Calculated properties

r2SCAN gives Fe2VSc [P4/mmm] a magnetisation μ0M of 0.37 T and a degree of spin polarisation at the Fermi energy of -29 %. r2SCAN gives Ga3AgCa3Si2 [P-62m] a mean atoms-in-molecules (AIM) basin volume for Ca of 13.7 Å³, a mean atoms-in-molecules (AIM) basin volume for Ag of 24.1 Å³, a mean atoms-in-molecules (AIM) basin volume for Ga of 21.0 Å³ and a mean atoms-in-molecules (AIM) basin volume for Si of 28.1 Å³. r2SCAN predicts that SnAl4Ga3Sr2 [P-4m2] has an imaginary part of the dielectric constant due to interband transitions at 3 eV of 22 and an imaginary part of the dielectric constant due to interband transitions at 5 eV of 4.6. r2SCAN gives Cd2PbO4 [Pbam] a calculated direct band gap with SOC of 0.42 eV. r2SCAN+U gives PtNi2Na2O6 [C2/m] a Ni quadrupolar coupling magnitude of 20.3 MHz and a max. NQR freq. (Ni) of 10.3 MHz. r2SCAN gives Sc4CoAu [C2/c] a wavelength of the reflectance dip of 460 nm and a reflectivity at the dip of 43 %. r2SCAN gives LaCr2Si2C [P4/mmm] an incompressibility of 142 GPa. r2SCAN+U+rVV10 gives C6H12CaCoO12 [C2/c] an average Ca Bader charge of 1.66 e, an average Co Bader charge of 1.50 e, an average H Bader charge of 0.45 e, an average C Bader charge of 1.12 e and an average O Bader charge of -1.28 e.